Computed values

* Ga1 N1, Ti atom occupying a Ga lattice site, charge 0, spin 1/2, about Cs symmetry, nucleus: Ga with 4 N at 1.94 to 1.95 Å, 3.2 Å from the atom with the most spin, mean of 2 alike: HSE06 (remark: the sign means little, as η is near 1) quadrupole coupling eQVzz/h of ⁶⁹Ga 2.89 MHz, field-gradient asymmetry η 0.99